Simulation summary

Crystal & Symmetry & System & Method & Remark & Result \\
\hline
hydroxylated anatase TiO₂(001) slab with 4.7 terminally bound OH per nm² of surface & - & surface Ti atom (bonded to 5 O, and to O of the adsorbate; 1.6 Å below the adsorbate-free surface's top heavy atom) beside the adsorbed product of the step O-Ti(C5Me5)(OMe)2* + H2O → O-Ti(C5Me5)(OH)(OMe)* + MeOH (earlier: Ti(C5Me5)(OMe)3 binds at O-H and loses OMe as MeOH), surface coverage 0.78 nm⁻² & r2SCAN on r2SCAN+rVV10 geometries & the real surface's full reconstruction is left out; the product may have lower forms; less sure, as electrons probably drifted into a level that the hole pulls down & atoms-in-molecules (AIM) charge on Ti with the core vacancy present and its charge counted 2.12 e \\
cubic NiSi₂ & Fm3̄m, no. 225 & Ti substituting for Si & DFT-r2SCAN & - & partial charge on titanium from Bader analysis 1.42 e; local magnetic moment on Ti 0 μ_B; relaxation volume 3.9 Å3; minimum Ti-Ni distance 2.41 angstrom; minimum Ti-Si distance 2.69 angstrom \\